First-principles data

r²SCAN+rVV10 gives a gain peak (mostly the Si-O stretch of O bonded to Hf and Si) in the infrared difference spectrum (after less before, reacting groups only, field normal to the surface, 20 cm-1 line width) of the step O-Hf(C5H5)(NMe2)(OH)* + H2O → O-Hf(C5H5)(OH)2* + HNMe2 (earlier: HfCp(NMe2)3 binds at O-H and loses NMe2 as HNMe2, then H2O replaces the grafted group's NMe2 with OH, releasing HNMe2) on alpha-cristobalite SiO2 (101) surface carrying 4.9 × 10¹⁴ single silanols/cm² (in-plane cell area of 1.6 nm²) (remark: such values missed their lab check in r2SCAN+rVV10; the product may have lower forms) a ν̃_harm of 1058 cm^-1.

r²SCAN predicts that Si on Hf's site next to Si on Hf's site in HfO2 (Pca21) (charge -2, C1 symmetry, local vibrational mode: the 6th highest of 7) (remark: its lab check passed, but had no case like this; may lie within the host's longitudinal optical band) has a ν_harm of 802 cm^-1 and a harmonic vibrational frequency ω after ²⁸Si-to-³⁰Si isotopic substitution of the defect's two Si atoms of 798 cm^-1.

rev-vdW-DF2 gives the band of the Mo-N stretch of N bonded to Mo and Si (mixed with the Si-N stretch of N bonded to Mo and Si; twist of NH2 bonded to two Si; one mode per cell) at the reacting site after the step N-MoF5* + NH3 → N-MoF4(NH2)* + HF (earlier: MoF6 binds at N-H and loses F as HF; one surface proton had also moved) on (0001)-oriented β-Si3N4 with 6.0 NH2 and 6.0 NH surface species per nm² (in-plane cell area of 1.5 nm²) (remark: such values missed their lab check in r2SCAN+rVV10; the product may have lower forms) a ν̃_harm of 1060 cm^-1.